Crystal; System; Functional; Remark; Result
amorphous 1:3:2 indium-gallium-zinc oxide; "Zn atom (neighbours O at 1.84, 1.86 and 2.16 Å; nearest metal Ga at 2.82 Å; 2.75 Å from the defect) at an O vacancy (charge +2; the missing O was bonded to 2 In and 2 Zn; nearest metals In at 2.0 Å, In at 2.2 Å, Zn at 2.7 Å, Zn at 3.2 Å and Zn at 3.7 Å)"; r2SCAN; "such values missed their lab check; a learned potential made the glass"; "zinc-67 quadrupolar coupling C_Q -50.1 MHz; asymmetry ηQ of the quadrupole coupling tensor 0.59"
the reaction NH3* + F* → NH2* + HF* on Al-terminated Al3Ta(110); -; optB88-vdW//rev-vdW-DF2; not checked against measurements; reaction energy for separately adsorbed reactants and products 1.08 eV
aqueous cleavage of the Si-F bond of Si(OSiH3)2(OH)-F (a cluster model of fluorinated SiO2) by water; 3 additional explicit water molecules, pure water, associative mechanism; ωB97M-V/C-PCM//B3LYP-D4; this method missed its lab check; "free energy of the pre-reaction complex with respect to the isolated reactants at 25 °C 20.2 kJ/mol; Gibbs energy of activation Δ‡G for TS1 measured from the isolated reactants (formation of the Si-O bond, 25 °C) 41.6 kJ/mol; ΔG of the first intermediate (adduct) vs. separated reactants at 25 °C 35.0 kJ/mol; ΔG‡ of TS2 (3 H transfers) measured from the separated reactants at 25 °C 66.8 kJ/mol; Gibbs free energy of the second intermediate (adduct) relative to the separated reactants at 25 °C 60.3 kJ/mol; relative Gibbs energy of transition state 3 (Si-F cleavage and 2 H transfers, separated reactants = 0, 25 °C) 76.2 kJ/mol"
aqueous cleavage of the Si-O bond of Si(CH2Cl)(OH)2-OSiH3 (a cluster model of a low-k film or a silane's monolayer) by HF; extra explicit waters: 3, etchant: 1 M, mechanism: associative; ωB97M-V/SMD//B3LYP-D4; "this method missed its lab check; the change with temperature is unreliable"; "Gibbs free energy barrier at 80 °C (largest rise from the reactants or any preceding minimum) 65.8 kJ/mol; log10 k (Eyring, per bond, k in s⁻¹, 80 °C, 1 M etchant) 3.1"
amorphous gallium zinc oxide with an atomic Ga:Zn ratio of 1:2; O atom (bonded to 1 Ga and 2 Zn at 1.86 to 2.00 Å), pristine, quenched model 2; r²SCAN with semicore states; "such values missed their lab check; a learned potential made the glass; the sign means little, as η is near 1"; C_Q (e²qQ/h) of ¹⁷O 4.59 MHz
Si3N4(0001) (β phase, NH2: 6.0 nm⁻², NH: 6.0 nm⁻²); "Si atom (in C6H15O3Si; bonded to 3 O, and to N of the surface) of the adsorbed product of the step N-H* + Si(OEt)4 → N-Si(OEt)3* + EtOH, θ = 0.67 nm⁻²"; r²SCAN+rVV10; the product may have lower forms; "d_Si-O 1.64 Å; adsorbate–substrate bond distance d(Si–N) 1.69 Å; height relative to the topmost heavy atom of the surface before adsorption 1.6 Å"
amorphous 4:2:3 indium-gallium-zinc oxide; "O atom (bonded to 2 In and 2 Zn; 2.95 Å from the defect) at interstitial H (charge -1; as a hydroxyl; nearest metals Ga at 2.2 Å, Zn at 2.2 Å, Ga at 2.5 Å, Zn at 2.6 Å and In at 3.1 Å)"; r2SCAN; "such values missed their lab check; a learned potential made the glass; metals trap two of the electrons, and in HSE06 such forms are almost never as stable as charge +1; includes a lasting rearrangement of the glass"; "C_Q (e²qQ/h) of ¹⁷O -2.51 MHz; asymmetry ηQ of the quadrupole coupling tensor 0.62"
layered hexagonal AlN alloyed with Cr (4.17% of the cation sublattice), flat layers imposed; zero stress, one Al46Cr2N48 special quasirandom structure (SQS); HSE06 on r²SCAN+rVV10 geometries; not checked against measurements; total energy relative to the wurtzite structure 179.0 meV per formula unit
reaction SiCH2CHCH2* → CH2CHCH2* + Si* on Si-terminated MnP-type RhSi(011) (axes b < a < c); -; r²SCAN+rVV10//rev-vdW-DF2; not checked against measurements; reaction energy for separately adsorbed reactants and products 0.00 eV
adsorbed atomic I on Si-terminated, (112)-oriented tetragonal MoSi2 predosed with Mo to a coverage of 19.4 × 10¹⁴ atoms/cm²; periodic surface cell of 1.24 square nanometres; rev-vdW-DF2; "the surface itself rearranges; the layer rearranges into a lower form than its reference"; "q_Bader(ads) -0.45 e; work function change upon adsorption, ΔΦ 0.12 eV; wavenumber of the stiffest harmonic adsorbate mode 121 cm⁻¹"
non-crystalline silicon oxycarbide containing 9 atom % C but no H (simulation cell Si42C10O64); reaction Si-C + HF → Si-F + H-C of one molecule with one Si-C bond, scissile bond 1.97 Å, one site picked for a low-lying TS, Si reaction center bound to 2 O and 2 C, departing C bound to 4 Si at 84°, 104° and 129° from the scissile bond; r²SCAN+rVV10; the glass is a bond-switching model; "ZPE(pre-reaction complex) − ZPE(free molecule) − ZPE(empty glass) 0.07 eV; zero-point energy (ZPE) contribution to the transition state energy, referenced to the isolated molecule and the empty glass -0.03 eV; ZPE(products) − ZPE(free reactant molecule) − ZPE(empty glass) 0.13 eV"
reaction dmap* + H2O* → Hdmap* + OH* on Cu(111); Hdmap: 1-dimethylamino-2-propanol, dmap: 1-dimethylamino-2-propoxide; optB88-vdW//rev-vdW-DF2; "the same calculation in rev-vdW-DF2 missed its lab check; the top lies below the separated reactants or products"; activation barrier with respect to the separately adsorbed reactants 0.21 eV
amorphous 2:1:3 indium-gallium-zinc oxide; "In atom (bonded to 6 O; 3.63 Å from the defect) at an O vacancy holding two H (charge +2; as one H on metal and a hydroxyl; the missing O was bonded to 1 In and 2 Zn; nearest metals Zn at 1.9 Å, In at 2.2 Å, Zn at 2.4 Å, In at 3.1 Å and Zn at 3.6 Å)"; LAK on r²SCAN geometries; "such values missed their lab check, which had only other elements; a learned potential made the glass"; C_Q (e²qQ/h) of ¹¹⁵In -163 MHz
amorphous 2:1:2 indium-gallium-zinc oxide; "O atom (bonded to 2 In and 1 Zn; 2.76 Å from the defect) at interstitial H (charge -1; as H on metal; nearest metals Zn at 1.7 Å, Zn at 1.7 Å, In at 2.7 Å, In at 3.2 Å and Zn at 3.4 Å)"; r2SCAN; "not checked against measurements; a learned potential made the glass; usually not the lowest form at this charge; without the cell's charged background, about 0.2 eV higher per unit of positive charge; with the core hole its sign may differ"; "ΔEB(O 1s, initial state) with respect to the pristine-film O average -0.54 eV; O 1s binding energy shift without final-state effects, relative to the same atom in the absence of the defect -0.04 eV"
CH2C(C)O* dissociation into CH2* and CCO* on Ru(0001); -; harmonic transition-state theory on optB88-vdW//rev-vdW-DF2; the same calculation in rev-vdW-DF2 missed its lab check on barriers; "log10(kf/s⁻¹) at 200 °C 8.1; log10(kf/s⁻¹) at 300 °C 9.1; log10(kf/s⁻¹) at 400 °C 9.8; log10 of the backward rate constant in site⁻¹ s⁻¹ at 300 °C and unit coverages 4.6"
oxidation of the Ga–Sb bond in the GaSb cluster model GaCl2(H2O)-SbH2 by Br2 in aqueous solution; explicit solvation by 3 extra waters, 1 molar etchant, oxidation in more than one elementary step; PBE0-D3(BJ)/SMD//B3LYP-D4; "this method missed its lab check; no saddle was found, so a constrained structure stands in for it; includes the metal's uptake of water; the metal may hold too few waters"; relative free energy of TS2 at 25 °C (Sb-Br bond formation, separated reactants taken as zero) -154.2 kJ/mol
methylated silica glass (SiCOH) with three Si atoms for every two methyl groups (simulation cell Si27C18O45H54); one CO molecule, at the bottleneck of one simulation cell, centered 1.86 Å from the nearest atom of the unperturbed glass, shortest guest–host contact C···H 2.44 Å; r²SCAN+rVV10; the glass is a bond-switching model; "jump length across the barrier 5.7 Å; maximum net displacement of a glass atom in the jump over the barrier 1.9 Å; energy barrier for that single jump from its higher-energy side at coarser settings 0.20 eV; ETS − E(deeper site) for that single hop at coarser settings 0.36 eV"
the reaction RhCp(CO)2* → RhCp(CO)* + CO* on Rh(111) precovered with 3.8 NH per nm²; 1.57 nm² cell; harmonic transition-state theory on rev-vdW-DF2; "this method missed its lab check on clean surfaces' barriers; may be too fast, as any rise to the separated fragments isn't counted"; "log10(kf/s⁻¹) at 200 °C 9.8; log10(kf/s⁻¹) at 300 °C 10.3; log10(kf/s⁻¹) at 400 °C 10.7; log10 of the reactive sticking probability at 300 °C, assuming no blocking by the layer 0.0"
otherwise bare InP(001)(2×4) mixed-dimer surface; "reaction C2H5* → H* + C2H4(g) (β-hydride elimination; the group's β H atom goes to a surface P atom that is bonded to its site) at the two atoms of one dimer (In-C2H5 and bare P), 2.77 nm² simulation cell"; r²SCAN+rVV10; -; "net Bader charge of the reacting In atom at the saddle point 0.57 e; net Bader charge of the reacting P atom at the saddle point -0.59 e; net Bader charge of the reacting H atom at the saddle point -0.08 e"
polar Pca2₁ ZrO2 containing Ba on 3.12% of cation sites together with compensating O-site vacancies on 1.56% of O sites; ε = 0% (biaxial), (001) film, Zr31BaO63 SQS supercell, uniform P reversal, spacer and polar layers trading places; LDA; not checked against measurements; "energy barrier for polarization reversal 53.2 meV per formula unit; end-point energy difference of the switching path (final minus initial) at fixed dopant arrangement 29.8 meV per formula unit; spontaneous polarisation along c, taken as half the switched charge 51.5 μC/cm²"
an isolated pair of neutral Ne and Ge atoms; lowest electronic state found, classical scattering by the repulsive part of the potential, by centre-of-mass energy; scalar-relativistic PBE0; not checked against measurements; "diffusion cross section at 100 eV 2.71 Å²; diffusion cross section at 300 eV 1.62 Å²; diffusion cross section at 1000 eV 0.766 Å²; diffusion cross section at 3000 eV 0.348 Å²"
clean W(110) surface; 1,3-dimethylimidazol-2-ylidene adsorbed, 1.13 nm² periodic slab model; r²SCAN+rVV10; -; "difference in cell dipole moment, after minus before adsorption (positive if its positive end points outward) 0.85 e Å; Φ(with adsorbate) − Φ(without adsorbate) -1.36 eV; zero-point correction to the adsorption energy, ΔE_ZPE -0.02 eV; adsorption entropy from harmonic vibrational frequencies at 250 °C and 1 bar -215 J/(mol K)"
amorphous In-Ga-Zn oxide (In:Ga:Zn = 1:1:4); "Zn atom (bonded to 4 O; 3.12 Å from the defect) at interstitial H (charge -1; as a hydroxyl; nearest metals Zn at 2.5 Å, Zn at 2.5 Å, Zn at 2.5 Å, Zn at 2.6 Å and Zn at 3.1 Å)"; LAK on r²SCAN geometries; "such values missed their lab check; a learned potential made the glass; metals trap two of the electrons, and in HSE06 such forms are almost never as stable as charge +1"; zinc-67 quadrupolar coupling C_Q 19.5 MHz
B + Mn system (two neutral atoms in free space); collision: head-on, energy: CM frame, electronic state: lowest found; scalar-relativistic Hartree-Fock; not checked against measurements; internuclear separation at closest approach for E = 3000 eV 0.1901 Å